the aqueous cleavage of the Si-Ge bond of SiH3-GeH3 (a cluster model of SiGe) by F⁻ with NH4⁺, 3 further explicit waters, etchant at 1 mol/L, its parts already together, associative path
functional: ωB97M-V/C-PCM//B3LYP-D4
remark: this method missed its lab check; ωB97M-V's barriers for Ge and SiGe are far above those from measured etch rates
Gibbs free energy barrier at 25 °C (largest rise from the reactants or any preceding minimum): 66.7 kJ mol⁻¹
log₁₀(k_TST/s⁻¹) per bond (25 °C, [preassociated etchant] = 1 M): 1.1

amorphous In2O3, In atom (bonded to 5 O; to 6 O without the defect; 2.36 Å from the defect) at an O vacancy holding one H (charge +1; as H on metal; the missing O was bonded to 4 In; nearest metals In at 2.1 Å, In at 2.1 Å, In at 2.4 Å, In at 2.5 Å and In at 3.5 Å)
functional: HSE06 on r²SCAN geometries
remark: such values missed their lab check, which had only other elements; a learned potential made the glass; the sign means little, as η is near 1
C_Q(¹¹⁵In): 134 MHz

beta-Ga2O3, Ca–Li complex (Ca(Ga)–Li(Ga)), charge -2, spin 1/2, on the Ga site with 4 O at a mean 1.84 Å and the Ga site with 6 O at a mean 2.00 Å, about C1 symmetry, nucleus: O with 2 Ga at 1.78 to 1.84 Å and 1 Li at 1.84 Å, 2.66 Å from the atom with the most spin
functional: r²SCAN on HSE06 geometries
quadrupolar coupling constant χ of oxygen-17: -5.14 MHz
spin-up minus spin-down electron count in the atom's Voronoi cell: 0.090 electrons

amorphous In-Ga-Zn oxide (In:Ga:Zn = 3:1:1), H atom (neighbours Zn at 1.73 Å (which has 3 O), In at 1.98 Å (5 O); nearest O at 2.72 and 2.83 Å) at an O vacancy holding one H (charge 0; as H on metal; the missing O was bonded to 2 In and 2 Zn; nearest metals Zn at 1.9 Å, In at 2.3 Å, In at 2.3 Å, Zn at 2.5 Å and Zn at 3.1 Å)
functional: r2SCAN meta-GGA
remark: not checked against measurements; a learned potential made the glass; it may ionize in a larger cell; this form is never the stable one in HSE06
A_iso(¹H): 83.5 MHz
principal ¹H hyperfine coupling constant of least magnitude: 79.8 MHz
second-strongest principal hyperfine coupling to the hydrogen-1 nucleus: 81.6 MHz
largest-magnitude principal value of the ¹H hyperfine tensor: 89.3 MHz

InP in F-43m, ordered alloy with Cd on 1 of 8 In sites, neutral In7CdP8 cell of symmetry F-43m, in tension along [111], other stresses relaxed
functional: DFT (PBEsol)
true stress σ at a tensile strain of 1%: 0.83 GPa
true stress σ at a tensile strain of 2.5%: 2.10 GPa
true stress σ at a tensile strain of 5%: 4.29 GPa
true stress σ at a tensile strain of 7.5%: 6.52 GPa
true stress σ at a tensile strain of 10%: 8.68 GPa
true stress σ at a tensile strain of 12.5%: 10.5 GPa

layered hexagonal (held flat) GaN with In on 8.33% of the cation sites, clamped to the wurtzite phase's (0001) plane at -1% biaxial strain, one quasi-random Ga44In4N48 cell
functional: DFT-LDA
remark: not checked against measurements
total energy relative to the wurtzite-structure film: 622.3 meV per formula unit

Si on Al's site near the interface of amorphous Al2O3 on amorphous SiO2, 4.9 Å into the amorphous Al2O3 from interface 2, at a site bonded to 5 O
functional: TASK
remark: one site in one model; includes a wider rearrangement of the stack; involves a charge at which the stack's own anions bond to each other; the same calculation in HSE06 missed its lab check
U_eff (q = +2): -0.25 eV

ferroelectric LiNbO3 in R3c, vanadium (V, which isn't a vacancy) on Li's site
functional: r2SCAN meta-GGA
remark: this charge state isn't settled
shortest V–O bond length, q = +1: 2.03 Å
magnitude of the V displacement from its lattice site for defect charge +1: 0.17 Å
shortest V–O bond length, q = -2: 2.02 Å
magnitude of the V displacement from its lattice site for defect charge -2: 0.36 Å

N2H4 adsorbed on Rh(211) precovered with 1.7 (EtCp) per nm², 1.78 nm² cell
functional: optB88-vdW//rev-vdW-DF2
remark: the same calculation in rev-vdW-DF2 missed its lab check on clean surfaces; the clean surface's cell may differ in width
ΔE_ads relative to the clean surface (positive = weaker adsorption): 0.31 eV

bare (101) surface of anatase TiO2, surface Ti atom (bonded to 5 O, and to O of the adsorbate; 0.7 Å below the adsorbate-free surface's top heavy atom) beside intact adsorbed acetone, coverage 0.86 per nm²
functional: HSE06 ΔSCF on r²SCAN+rVV10 geometries
remark: its calibration, in a metal, may not carry over; less sure for a transition metal in a compound
Ti 2p3/2 core-level binding energy (CLBE, from the surface's pre-adsorption vacuum level, aligned to one measured peak): 463.75 eV

one Mo atom adsorbed on two Rh monolayers grown pseudomorphically on Cu(111)
functional: r²SCAN+rVV10
remark: probably depends on the cell's size; the slab's magnetism may be an artefact; the added element's arrangement is assumed
nearest-neighbor Rh distance at the saddle point of the minimum-barrier hop: 2.36 Å
z_TS − z_top(clean) for the lowest-barrier hop: 1.47 Å
QTAIM (Bader) charge at the saddle point of the lowest-barrier hop: 0.80 e
adatom local spin magnetic moment, magnitude, by Hirshfeld analysis at the saddle of the minimum-barrier hop: 0.34 μB

(0001) surface of α-quartz (SiO2) with 9.7 geminal silanol groups per nm², surface O atom (bonded to Si, and to Al of the adsorbate; level with the adsorbate-free surface's top heavy atom) beside reacted Al(NMe2)3 (turned into C6H20AlN3 (with H2 from the slab, on O)), coverage 0.70 per nm²
functional: r²SCAN ΔSCF on r²SCAN+rVV10 geometries
remark: its lab check passed, but had no case like this; other products may be lower
O 1s core-level binding energy (CLBE, from the surface's pre-adsorption vacuum level, aligned to one measured peak): 537.18 eV
E_B(O 1s) − E_B(substrate O 1s): -0.83 eV
O 1s core-level shift excluding final-state screening, relative to the same line of the substrate: -0.68 eV
screening component of the substrate-referenced oxygen 1s binding-energy shift: -0.15 eV

(CH3)3CNH2 adsorbed on the Mo(110) surface precovered with 10.7 × 10^14 O atoms/cm², 1.12 nm² cell
functional: rev-vdW-DF2
remark: this method missed its lab check on clean surfaces; the layer has a lower arrangement that the search missed
binding energy to the surface (negative if bound): -1.44 eV

the reaction Hf(N(CH3)2)2(NH2)(Cp)* + H* → Hf(N(CH3)2)(NH2)(Cp)* + HN(CH3)2* on Hf/N-terminated HfN(100)
functional: rev-vdW-DF2
remark: a much lower path may exist
breaking Hf-N bond distance at the TS: 3.58 Å
forming N-H bond distance at the TS: 1.41 Å
absolute value of the transition-state imaginary frequency, frozen slab: 606 1/cm
net Bader charge of the adsorbate at the transition state: -0.49 e
ΔE_ZPE‡ for the forward reaction: -0.02 eV

the reaction Ru(Me-amd)2(CO)2* → Ru(CH3NC(CH3)NCH2)(Me-amd)(CO)2* + H* on Al-terminated RuAl(100) precovered with 22.3 Ru per nm², 1.61 nm² cell, Me-amd: N,N'-dimethylacetamidinate
functional: optB88-vdW//rev-vdW-DF2
remark: the same calculation in rev-vdW-DF2 missed its lab check on clean surfaces' barriers; the search may have missed a lower arrangement of the layer; it binds differently on the clean surface
E_TS(covered) − E_TS(clean), both relative to the gas phase: -5.28 eV

monoclinic HfO2 in P21/c, Se on O's site, threefold O site, neutral, Se relaxed off the site, averaged over directions
functional: r²SCAN + T-matrix and Boltzmann transport
remark: this method missed its lab check; the host's anharmonic force constants fit less well than usual
concentration of defects at which the phonon thermal conductivity at 300 K falls by 10%: 3.8e+19 cm⁻³
concentration of defects at which the phonon thermal conductivity at 300 K falls by 50%: 6.1e+20 cm⁻³

(110)-oriented aluminum with 2.2 × 10¹⁴ oxygen atoms/cm² added to its bare surface, recoil ejection of AlO from the surface, kick along the outward normal to the group AlO as a whole with ligands that it shared with its neighbours, which has 6 Al-Al, 1 Al-O and 2 O-Al bonds to the surface and whose Al lies 1.29 Å below the highest atom, 0.90 nm² cell at 0 K
functional: r²SCAN molecular dynamics
remark: this method missed its lab check on differences between elements' cohesive energies; it probably has to squeeze past another atom; the threshold for a recoil of one of its atoms alone could be quite different
threshold recoil energy (at which the Al leaves as Al): 8.20 eV

H3PO4-mediated splitting of the Ge–O bond in the GeF3-OSi(OH)3 cluster model of germanium silicate in aqueous media, 3 further explicit waters, etchant at 1 mol/L, associative path
functional: ωB97M-V/SMD//B3LYP-D4
remark: this method missed its lab check
reactant complex (RC) electronic energy relative to infinitely separated reactants: -60.2 kJ mol⁻¹
electronic energy of the first intermediate (adduct) relative to the separated reactants: -66.1 kJ mol⁻¹
second-step (H transfer) transition-state electronic energy relative to the reactants at infinite separation: -57.7 kJ mol⁻¹
electronic energy ΔE of intermediate 2 (adduct) referenced to the free reactants: -105.8 kJ mol⁻¹
electronic energy of the third transition state (formation of the Ge–O bond) with respect to the isolated reactants: -95.7 kJ mol⁻¹
E_el(INT3, adduct) − E_el(separated reactants): -135.5 kJ mol⁻¹

C in No. 227, B–vacancy pair (B(C)–V(C)), net spin 1 μB at charge -2 and 0 μB at charge -3
functional: HISS
remark: the pair isn't bound at some charges; an unsure charge correction; this method missed its lab check
(3−/2−) CTL above the VBM: 5.62 eV
(3−/2−) CTL below the CBM: 0.40 eV

zeta-Nb2O5, Rh incorporated on the Nb sublattice
functional: r²SCAN with HSE06 band edges
remark: less sure for a partly filled d or f shell; the host's gap is unsure
(1+/2+) CTL above the VBM: 0.75 eV
(1+/2+) CTL below the CBM: 3.31 eV
(0/1+) CTL above the VBM: 1.44 eV
(0/1+) CTL below the CBM: 2.62 eV

amorphous In-Ga-Zn oxide (In:Ga:Zn = 3:1:2), O atom (bonded to 3 In and 1 Zn; 2.99 Å from the defect) at interstitial H (charge -1; as H on metal; nearest metals In at 1.9 Å, In at 2.0 Å, Zn at 2.3 Å, Zn at 2.8 Å and In at 3.2 Å)
functional: r2SCAN meta-GGA
remark: not checked against measurements; a learned potential made the glass; usually not the lowest form at this charge; without the cell's charged background, about 0.2 eV higher per unit of positive charge; with the core hole its sign may differ
O 1s XPS binding energy shift (initial-state approximation) referenced to the mean of all O sites in the defect-free film: -0.19 eV
ΔE_B(O 1s, initial state) with respect to the same site in the defect-free cell: -0.04 eV

Ta3N5 in Cmcm, Er on Ta's site, on the 4c site with 6 N neighbours at a mean 2.08 Å
functional: r2SCAN meta-GGA
QTAIM charge of the Er atom with the defect in the +3 charge state: 1.97 e
QTAIM charge of the Er atom with the defect in the +2 charge state: 2.07 e
QTAIM charge of the Er atom with the defect in the -2 charge state: 2.01 e

zircon-type ZrSiO4, H interstitial, net spin 0 μB at charge +1 and 1 μB at charge 0
functional: DD-r²SCAN + one-dimensional multiphonon theory with HSE06 coupling
remark: one charge is never the lowest (negative U); from an extrapolated curve; near or past the s-wave limit, so it only shows fast capture; such values missed their lab check badly, and real capture can be far faster
direct NMP electron capture cross section, 300 K, charge state +1: 4.1e-14 cm²

non-crystalline HfO2 layer over a non-crystalline InGa3Zn2O8 underlayer, Hf atom (bonded to 5 O at 2.04 to 2.40 Å and 1 N at 2.04 Å; bonded to the added N; 2.4 Å into the amorphous HfO2 from the interface) at an O vacancy with added N (charge -1; 1.0 Å into the amorphous HfO2 from the interface) in a stack
functional: HSE06 hybrid DFT
remark: one small model of the interface
IAO atomic charge of hafnium in the electronic ground state: 1.46 e